Calculated properties

| crystal | symmetry | functional | B0 [GPa] |
|---|---|---|---|
| HgHfI₆ | R3̄ | SevenNet-0+D3(BJ) (machine-learned potential) | 23 |
| CsNa₂Sb | Fm3̄m | SOGGA | 20 |
| SrAuZnGa | R3m | MACE-MPA-0 (machine-learned potential) | 46 |
| Pt₂CuZn | P4/mmm | HSE | 191 |
| Mo₂IrNi | I4/mmm | GGA-PBEsol | 299 |
| ZnSnS₂ | Pmc2₁ | r2SCAN+rVV10 | 20 |
| chalcopyrite CuBS₂ | - | GGA-PBEsol | 127 |
| YTiIr₂Al | I4̄m2 | MACE-MPA-0 (machine-learned potential) | 137 |
| Hg₅S₃Se₂ | R3m | Stillinger-Weber (force field) | 61 |
| La₄BiSbO₄ | Cmmm | GGA-PBEsol | 67 |
| Co₃NiFe₄ | Im3̄m | MACE-MPA-0 (machine-learned potential) | 199 |
| Y₃SeS₂F₃ | R32 | SevenNet-l3i5 (machine-learned potential) | 97 |
| ScRhNiCu | F-43m | GGA-PBEsol | 163 |
| Sc₂CuIn | P4/mmm | GGA-PBEsol | 85 |
| HgZn₄Te₅ | P3m1 | GGA-PBEsol | 48 |
| NbV₃Pd₈ | C2/m | PET-OMat-S (machine-learned potential) | 183 |